Simulation summary

Zn$_{3}$MnO$_{4}$ (space group Pmn2$_{1}$) was studied in r²SCAN+U, where its elastic constant (C11) equals 192 GPa, its elastic constant (C12) equals 122 GPa, its elastic constant (C13) equals 111 GPa, its elastic constant (C22) equals 193 GPa, its elastic constant (C23) equals 112 GPa and its elastic constant (C33) equals 201 GPa. Within DFT-r2SCAN, LiAcSi (space group P6$_{3}$/mmc) is found to have a mean Bader charge (Li) of 0.84 e, a mean Bader charge (Ac) of 1.59 e and a mean Bader charge (Si) of -2.42 e. Within r²SCAN+U, Co5O8 (space group C2) is found to have a bulk over shear modulus of 2.28, a longitudinal sound speed of 6.97 km/s, a transverse sound speed of 3.67 km/s, a mean sound speed of 4.10 km/s, a Debye temperature of 569 K and a minimum lattice thermal conductivity of 1.7 W/(m K). Within DFT-r2SCAN, Sr$_{3}$Al$_{2}$Ge$_{2}$ (space group Immm) is found to have a reflectance (450 nm) of 46 %, a reflectance (550 nm) of 44 %, a reflectance (633 nm) of 42 % and a reflectance (650 nm) of 42 %. ordered NaInTe$_{1.5}$Se$_{0.5}$ (space group C2) was studied in r²SCAN+rVV10, where its electron density of states mass equals 0.23 m_e, its effective density of conduction states at 300 K equals 2.7e+18 per cm³, its distance to the next conduction band equals 0.96 eV, its hole mass equals 0.66 m_e, its hole density of states mass equals 0.72 m_e and its effective density of valence states at 300 K equals 1.5e+19 per cm³. C$_{18}$H$_{12}$Br$_{2}$ (space group P2$_{1}$/c) was studied in r²SCAN+rVV10, where its electrons per atom (filled shells, C 2p) equals 3.1, its electrons per atom (filled shells, H 1s) equals 0.7, its band centre from the valence band top (filled shells, H 1s) equals -5.85 eV, its electrons per atom (filled shells, Br 4p) equals 5.0 and its band centre from the valence band top (filled shells, Br 4p) equals -2.96 eV. Within DFT-r2SCAN, Zr$_{9}$Mo$_{4}$Ir (space group P6$_{3}$/mmc) is found to have a states at the Fermi level of 0.91 per eV per atom. IrSi$_{3}$P$_{2}$ (space group P1) was studied in DFT-r2SCAN, where its volume equals 17 Å³ per atom. Within DFT-r2SCAN, CaMg8Pd4 (space group I4/mmm) is found to have an energy of formation of -0.5 eV per atom. Within DFT-HSE06, NaBeAs (space group P6$_{3}$/mmc) is found to have a computed least direct gap of 2.17 eV and a computed band gap with spin-orbit coupling of 1.89 eV. Within DFT-r2SCAN, V$_{3}$CoN (space group Cmcm) (remark: metallic, and in good metals electrons carry most of the heat) is found to have a bulk over shear modulus of 2.15, a longitudinal sound speed of 7.55 km/s, a transverse sound speed of 4.05 km/s, a mean sound speed of 4.52 km/s, a Debye temperature of 604 K and a minimum lattice thermal conductivity of 1.8 W/(m K). Rb2Mo3O9(SeO3) (space group P63) was studied in DFT-r2SCAN, where its gap slope with pressure equals -8.9 meV/GPa, its computed gap slope with log volume equals 0.33 eV, its computed least direct gap slope with log volume equals 0.34 eV and its hydrostatic bulk modulus equals 36.8 GPa. Within DFT-r2SCAN, NbCr4Al (space group F-43m) is found to have a mean Bader basin volume (Nb) of 15.1 Å³, a mean Bader basin volume (Cr) of 13.4 Å³ and a mean Bader basin volume (Al) of 10.1 Å³. Ti$_{2}$CoRh (space group Fm-3m) was studied in DFT-r2SCAN, where its volume equals 14 Å³ per atom. In4Br7 (space group C2/c) was studied in DFT-HSE06, where its computed least direct gap equals 2.87 eV and its computed band gap with spin-orbit coupling equals 2.81 eV. Within DFT-r2SCAN, Cu$_{2}$ZrSe$_{2}$S (space group C2/m) is found to have a mean electron mass of 0.88 electron masses. Rb2LiNpCl6 (space group C2/m) was studied in r²SCAN+U, where its electrons per atom (filled shells, Rb 4p) equals 6.0, its band centre from the valence band top (filled shells, Rb 4p) equals -10.74 eV, its electrons per atom (filled shells, Np 6d) equals 1.7, its electrons per atom (filled shells, Np 5f) equals 4.2, its band centre from the valence band top (filled shells, Np 5f) equals -0.29 eV and its electrons per atom (filled shells, Cl 3p) equals 5.6. Within DFT-r2SCAN, Hf2PdZn16 (space group R3m) is found to have a field gradient Vzz (Pd) of -1.80 ×10²¹ V/m², a field gradient's asymmetry (Pd) of 0.00, a quadrupole coupling size (Pd) of 28.7 MHz and a highest NQR line (Pd) of 8.62 MHz. ScCu8Zn4 (space group I4/mmm) was studied in DFT-r2SCAN, where its interband ε2 (3 eV) equals 10 and its interband ε2 (5 eV) equals 4.6. Cs$_{4}$SrH$_{6}$ (space group R-3c) was studied in r²SCAN+rVV10, where its nearest neighbours (Sr–H) equals 2.47 Å and its nearest neighbours (Cs–H) equals 3.03 Å. PaS6ScSr2 (space group P21/c) was studied in r²SCAN+rVV10, where its computed band gap equals 2.2 eV. Y$_{2}$MoO$_{6}$ (space group P4$_{2}$/mnm) was studied in DFT-r2SCAN, where its distance to the next valence band equals 0.21 eV. Within DFT-r2SCAN, Zn$_{5}$GaAl$_{2}$ (space group Immm) is found to have a mean Bader basin volume (Zn) of 16.1 Å³, a mean Bader basin volume (Ga) of 19.9 Å³ and a mean Bader basin volume (Al) of 13.1 Å³. BaNiCr$_{2}$O$_{8}$ (space group R-3) was studied in r²SCAN+U, where its net moment equals 0.2 μB per atom.